DFT results

## HfSnO4 (hafnium tin oxide) (space group R-3m)
r2SCAN results
hole conductivity effective mass (directional harmonic mean): 1.097 m_e

## zinc-blende CuCl (space group F-43m)
PBE+U results
hole conductivity effective mass (directional harmonic mean): 0.930 m_e
observed: hole mass 2 m_e (from emission band temperature shift, exciton-electron collision emission)

## BaPb2Sn3O9 (barium lead tin oxide) (space group P4/mmm), uniaxially strained by +1.5% along [110]
PBEsol results
remark: doubtful
hole conductivity effective mass (directional harmonic mean): 1.387 m_e

## Sc5InN6 (scandium indium nitride) (space group Cmmm), -1% (100) biaxial strain
PBE results
hole conductivity effective mass (directional harmonic mean): 0.343 m_e
strain energy: 3.158 meV/atom
half-trace of the in-plane stress tensor (compression negative): -4.168 GPa

## SrCaSn2O6 (strontium calcium tin oxide) (space group Fm-3m), under 2.5 GPa pressure
PBEsol results
remark: doubtful
hole conductivity effective mass (directional harmonic mean): 0.980 m_e

## GaAlAsSb (space group P3m1), -2% biaxial strain in the (0001) plane
LDA results
hole conductivity effective mass (directional harmonic mean): 0.143 m_e
strain energy: 9.735 meV/atom
half-trace of the in-plane stress tensor (compression negative): -3.214 GPa

## CaSrTi2O6 (calcium strontium titanium oxide) (space group P4/mmm), under 6 GPa pressure
r2SCAN results
remark: doubtful
hole conductivity effective mass (directional harmonic mean): 1.129 m_e

## Ba2SrSn3O9 (space group P4/mmm)
PBE results
remark: doubtful
hole conductivity effective mass (directional harmonic mean): 1.080 m_e